Simulation summary

1. CdZnTe$_2$ (P3m1, #156), neutral missing Te atom (VTe) (next to 3 Cd and 1 Zn), 36-atom cell, from the pure elements: DFT-PBEsol (remark: doubtful) E$_f$ 2.04 eV